We ran DFT (r2SCAN) on zinc-blende SiGe (space group No. 216) (+1.2% [001]/[110] shear strain) and found that its computed minimum direct band gap is 2.057 eV.

We ran hybrid DFT (HSE06) on ScAl$_{2}$N$_{3}$ (space group No. 119) and found that its computed minimum direct band gap is 3.631 eV.

When InGa$_{3}$As$_{3}$N (space group No. 6) (under uniaxial strain of +3.6% in the [001] direction, other dimensions fixed) is calculated with hybrid DFT (HSE06), the strain energy per atom is 12.03 meV per atom and the applied uniaxial stress (σ > 0 for tension) is 4.956 GPa.

We ran DFT (PBEsol) on RhCu$_{3}$ (space group No. 25) and found that its average volume per atom is 12.0 Å³/atom.

We ran DFT (PBEsol) on ZrGa$_{2}$Ge (space group No. 139) and found that its DOS within ~0.2 eV of E$_{F}$ is 0.518 states/eV per atom, its mean magnitude of the group velocity on the Fermi surface is 5.064 10⁵ m/s, its polycrystalline shear modulus in the Voigt-Reuss-Hill approximation is 50.53 GPa, its Young's modulus (Voigt–Reuss–Hill average) is 131.0 GPa, its elastic stiffness constant C$_{11}$ is 186.5 GPa and its elastic stiffness constant C$_{12}$ is 101.8 GPa.

When Ba$_{3}$Ga$_{3}$Ge$_{2}$SbO$_{14}$ (space group No. 150) is calculated with DFT (r2SCAN), the total (electronic + ionic) dielectric constant is 10.5.

We ran HISS on PdAu$_{2}$Zn$_{2}$ (space group No. 166) (-1.5% isotropic strain within the (0001) plane) and found that its computed energy gap is 0.00 eV.

We ran PET-OMat-S (machine-learned potential) on VZrCN (space group No. 160) and found that its elastic stiffness constant C$_{44}$ is 145.7 GPa, its isotropic Poisson ratio (VRH) is 0.263, its longitudinal wave speed c$_{L}$ in a polycrystal is 8.229 km/s, its polycrystalline shear wave velocity is 4.668 km/s and its Debye temperature Θ$_{D}$ from the average sound velocity is 700.2 K.

When K$_{2}$Cd$_{2}$SnTe$_{4}$ (space group No. 12) is calculated with PET-MAD-S 1.6 (machine-learned potential), the bulk modulus B is 20 GPa.

When Fe$_{3}$Al$_{2}$Pb (space group No. 164) is calculated with WC, the magnetization M is 0.17 μB per atom.

When Sc$_{2}$CSb (space group No. 194) is calculated with CHGNet 0.3.0 (machine-learned potential), the average volume per atom is 18.5 Å³/atom.

We ran hybrid DFT (HSE06) on Pb$_{2}$Hg$_{2}$Zn$_{3}$Te$_{7}$ (space group No. 160) (remark: without LO-TO splitting) and found that its highest Γ-point phonon frequency is 170 cm-1.

We ran r2SCAN+D4 on Mg$_{4}$ZnSSeTe$_{3}$ (space group No. 8) and found that its average volume per atom is 28.5 Å³/atom.

When KLiBe2P2 (space group P-3m1) is calculated with PET-OMAD-S+D3(BJ) (machine-learned potential), the elastic stiffness constant C$_{44}$ is 33.73 GPa, the isotropic Poisson ratio (VRH) is 0.170, the longitudinal wave speed c$_{L}$ in a polycrystal is 7.338 km/s, the polycrystalline shear wave velocity is 4.629 km/s and the Debye temperature Θ$_{D}$ from the average sound velocity is 605.5 K.

When MgNi$_{2}$Ga (space group No. 123) is calculated with WC, the DOS within ~0.2 eV of E$_{F}$ is 0.558 states/eV per atom and the mean magnitude of the group velocity on the Fermi surface is 4.908 10⁵ m/s.

We ran DFT (PBEsol) on Ga$_{3}$AlPAs$_{3}$ (space group No. 156) (-1% isotropic strain within the (0001) plane) and found that its lowest ω$_{opt}$(Γ) (< 0 if imaginary) is 48.39 cm-1.

When CaV$_{2}$O$_{6}$ (space group No. 12) is calculated with hybrid DFT (HSE06), the computed minimum direct band gap is 4.680 eV.

We ran MACE-MPA-0 (machine-learned potential) on ZnInGaTe$_{3}$S (space group No. 1) and found that its average volume per atom is 30.9 Å³/atom.

When In$_{3}$Te$_{2}$S$_{2}$ (space group No. 12) is calculated with PET-OMat-S (machine-learned potential), the bulk modulus B is 35 GPa.

When CaCoOS (space group No. 36) is calculated with r2SCAN0, the average volume per atom is 17.1 Å³/atom.

We ran hybrid DFT (HSE06) on In$_{4}$AlN$_{2}$Sb$_{3}$ (space group No. 160) and found that its average volume per atom is 25.1 Å³/atom.

We ran hybrid DFT (HSE06) on ScZn3GaO6 (space group R3m) and found that its average volume per atom is 11.5 Å³/atom.

When Al$_{2}$AsSb (space group No. 160) ([0001] axis strained uniaxially by +1%) is calculated with TPSSh, the computed energy gap is 1.16 eV.

We ran hybrid DFT (HSE06) on SrSnS$_{2}$ (space group No. 8) and found that its density is 4.188 g/cm^3, its average distance from each atom to its closest neighbor is 2.719 Å, its cell length a is 6.002 Å, its cell parameter along the b axis is 5.950 Å, its c is 6.009 Å and its β (conventional cell) is 91.54 deg.

We ran LAK on AuNi$_{2}$Zn (space group No. 119) and found that its DOS within ~0.2 eV of E$_{F}$ is 1.117 states/eV per atom and its mean magnitude of the group velocity on the Fermi surface is 2.299 10⁵ m/s.

We ran DFT (r2SCAN) on Ge$_{3}$SiO$_{8}$ (space group No. 148) and found that its lowest ω$_{opt}$(Γ) (< 0 if imaginary) is 192.5 cm-1, its average κ$_{L}$ at 300 K is 15.81 W m⁻¹ K⁻¹, its κ$_{L}$ perpendicular to c at 300 K is 16.36 W m⁻¹ K⁻¹, its phonon thermal conductivity along the c-axis at 300 K is 14.71 W m⁻¹ K⁻¹ and its Tr(κ$_{L}$)/3 at 300 K with zero isotopic mass variance is 16.29 W m⁻¹ K⁻¹.

When Ca$_{3}$Ga$_{3}$Ge$_{2}$SbO$_{14}$ (space group No. 150) (same cell size and shape as Sr$_{3}$Ga$_{3}$Ge$_{2}$SbO$_{14}$) is calculated with hybrid DFT (HSE06), the computed energy gap is 4.70 eV.

We ran hybrid DFT (HSE06) on AgHg$_{2}$InTe$_{4}$ (space group No. 121) and found that its computed energy gap is 0.43 eV.

We ran DFT (PBEsol) on Sn$_{3}$Ge$_{3}$C$_{2}$ (space group No. 160) and found that its average volume per atom is 18.9 Å³/atom.

We ran HISS on W$_{2}$Nb$_{2}$CN$_{3}$ (space group No. 38) and found that its DOS within ~0.2 eV of E$_{F}$ is 0.197 states/eV per atom.

We ran PBEsol+SOC on LaBiRuAlO$_{6}$ (space group No. 146) and found that its magnetization M is 0.10 μB per atom.

We ran SevenNet-0 (machine-learned potential) on CdGa$_{2}$O$_{4}$ (space group No. 111) and found that its elastic stiffness constant C$_{44}$ is 31.99 GPa and its isotropic Poisson ratio (VRH) is 0.338.